First-principles data

Calculations on Co(CH₂CCH₂)(CO)₂* → Co(CH₂CCH₂)(CO)* + CO* on Co(0001) with rev-vdW-DF2 (remark: the saddle has no imaginary mode on a rigid slab; an earlier saddle may be higher) yield a d(Co–O) at the transition state for the bond being cleaved of 2.44 Å, a net Bader charge of the adsorbate at the transition state of -1.24 e and a zero-point vibrational energy correction to the forward reaction barrier of -0.01 eV. Calculations on the reaction Co(acac)3* → Co(acac)2* + acac* on Si-terminated CoSi2(111) precovered with 2.0 acac per nm² (1.49 nm² cell, acac: acetylacetonate) with rev-vdW-DF2 (remark: the surface itself rearranges; a lower path may have been missed; DFT didn't follow the whole path) yield a d(Co–O) at the transition state for the bond being cleaved of 1.93 Å, a ν_imag of the transition state (magnitude, slab frozen) of 111 cm⁻¹, a net Bader charge of the adsorbate at the transition state of -0.41 e and a zero-point vibrational energy correction to the forward reaction barrier of -0.02 eV.